First-principles data

Calculations on the bimolecular surface reaction of Al(CH3)3I and MoI3 adsorbates to Al(CH3)2I and Mo(CH3)I3 adsorbates on the (110) face of molybdenum with harmonic transition-state theory on RPBE//rev-vdW-DF2 (remark: an adsorbate has partly split; a pose with a barely broken bond is lower; a bond is so stretched that an adsorbate may be little more than its pieces; close to its periodic image, so may depend on the cell's size; the barrier may be far too high, as the path may not begin at the reactant's lowest pose; only an estimate, as no saddle converged; a reactant or product has no intact minimum) yield a log10 of the forward rate constant in s⁻¹ (200 °C, per site at unit coverages) of 3.9, a log10 of the forward rate constant in s⁻¹ (300 °C, per site at unit coverages) of 5.3 and a log10 of the forward rate constant in s⁻¹ (400 °C, per site at unit coverages) of 6.4.

With ωB97X-D3(BJ), we obtain for gaseous BF(NH2)⁺ (singlet, cation of: amidofluoroboron) a Hirshfeld charge on the B atom of 0.68 e, a Hirshfeld charge on the F atom of 0.03 e and a Hirshfeld charge on the amido ligand of 0.29 e.

Calculations on a polar o-phase (Pca21) HfO2 (010) film with 4 layers of metal ions and vacuum on both sides (polar axis ∥ c, double-sided H2O adsorption at 2 per 26 Å² per face) with r2SCAN+rVV10 (remark: not checked against measurements) yield a spacing between cation layers 1 and 2 (counted from the surface, mean of both faces) of 2.298 Å and a spacing between cation layers 2 and 3 (counted from the surface, mean of both faces) of 2.683 Å.

Calculations on ring-closed C(CH(CH2)(CH3))CHCC(CH3)(O)CHCH adsorbed on ruthenium (10-15) with rev-vdW-DF2 yield a net Bader charge on the adsorbate of -1.29 e, a work function change on adsorption (one adsorbate per 1.69 nm²) of -0.48 eV and a highest harmonic wavenumber of the adsorbate of 3018 cm-1.

Calculations on dissociative electron attachment to gas-phase B(CF3)Cl2 yielding Cl⁻ and B(CF3)Cl with PBE0-D3(BJ)//ωB97X-D3(BJ) (remark: not checked against measurements) yield a thermochemical threshold energy at 0 K of 1.65 eV.

With HSE06 ΔSCF on r2SCAN+rVV10 geometries, we obtain for a C atom (in C7H11HfO2; bonded to 3 C and Hf) of the adsorbed product of the step O-Hf(MeCp)2(OMe)* + H2O → O-Hf(MeCp)(OH)(OMe)* + MeCpH (earlier: Hf(MeCp)2Me(OMe) binds at O-H and loses Me as CH4) on (101) surface of α-cristobalite SiO2 with a single-silanol density of 4.9 nm⁻² (coverage = 0.61/nm2) (remark: not checked against measurements; the product may have lower forms) a core-level C 1s binding-energy shift (relative to C bonded to 3 C and Hf in gaseous Hf(MeCp)2Me(OMe)) of 0.72 eV.

With ωB97X-D3(BJ), we obtain for gaseous Si(vinyl) (name: vinylsilicon) a zero-point energy of 1.101 eV, a lowest harmonic wavenumber of 177 cm-1 and a highest harmonic wavenumber of 3227 cm-1.

With r2SCAN with semicore states, we obtain for an O atom (bonded to 3 In at 2.07 to 2.13 Å) in amorphous 3:2:1 indium-gallium-zinc oxide (no defects, quench #2) (remark: such values missed their lab check; a learned potential made the glass) a quadrupole coupling C_Q of ¹⁷O of 6.14 MHz.

Calculations on one Na adatom on defective free-standing monolayer 1T-PtSe2 (one Pt vacancy) with HSE06+rVV10 on r2SCAN+rVV10 geometries (remark: the same calculation in r2SCAN+rVV10 missed its lab check; a much deeper state that heals the lattice may be missing) yield a binding energy (at its deepest site, against the free atom, positive if bound) of 2.58 eV and an energy relative to an adatom on the pristine sheet (at its deepest site) of -0.97 eV.

With r2SCAN+rVV10, we obtain for the reaction Si-O + H2O → Si-OH + H-O of one molecule with one Si-O bond in amorphous Hf2Si2O5N2 network (one site selected for a low-lying transition state and product, d(Si–O) = 1.62 Å, ∠Si–O–Si = 132°, attacked Si with 3 O and 1 N neighbors, leaving O with 2 Si) (remark: a learned potential made the glass; other bonds change too; rough, as the saddle's unstable mode wasn't resolved; includes a lasting rearrangement of the glass) a zero-point correction to the transition-state energy (relative to the free gas and the empty glass) of 0.07 eV.

With rev-vdW-DF2, we obtain for the reaction AlH(CH2CHCH2)* → Al(CH2CHCH2)* + H* on Al/Co-terminated CoAl(110) (remark: this method puts whole depositions too far uphill) a reaction energy (each species adsorbed separately) of -0.51 eV.

With PBEsol at r2SCAN's lattice, we obtain for a P-on-Ga substitution (P_Ga) in cubic gallium(III) arsenide (T_d configuration in charge state +1) (remark: the cell may be too small) a mean distance from P to 4 As neighbours (for the defect's P, 64-site cell, one k-point) of 2.437 Å.

Calculations on V_O in a-In-Ga-Zn-O (In:Ga:Zn = 4:1:1) (E_F at the CBM, referenced to ½O2) with HSE06 (relaxed in HSE06) (remark: a learned potential made the glass; not checked against measurements) yield a standard deviation over sites of the formation energy (charge +2) of 0.57 eV.

With LC-ωPBE-D3(BJ)/SMD//B3LYP-D4, we obtain for the aqueous cleavage of the Si-O bond of Si(OSiH3)(OH)2-OH (a cluster model of SiO2) by HF (3 further explicit waters, etchant at 1 mol/L, associative path) (remark: this method missed its lab check) a Gibbs energy barrier at 25 °C (largest rise from the reactants or any minimum reached first) of 56.9 kJ/mol and a log10 of the Eyring rate per bond in s⁻¹ (25 °C, 1 mol/L of etchant) of 2.8.

Calculations on an O vacancy plus 2 H near the a-SiO2/a-InGaZnO4 heterointerface, model 2 (0.5 Å deep in a-InGaZnO4, measured from interface 2) with r2SCAN meta-GGA (remark: one site in one model; one charge is only metastable; the glass itself may hold the carrier; the passivant doesn't stay bonded at the defect; a nearby site is lower; a lower state of another sort isn't counted; includes a wider rearrangement of the stack; an unsure charge correction; the same calculation in HSE06 missed its lab check) yield a transition level above valence band of amorphous InGaZnO4 (+4/+2) of 1.52 eV.

Calculations on the reaction CH2SH(g) + e⁻ → CH2⁺(g) + SH⁻(g) + e⁻ (parent molecule: sulfanylmethyl radical) with PBE0-D3(BJ)//ωB97X-D3(BJ) (remark: not checked against measurements) yield a thermochemical threshold energy at 0 K of 12.16 eV.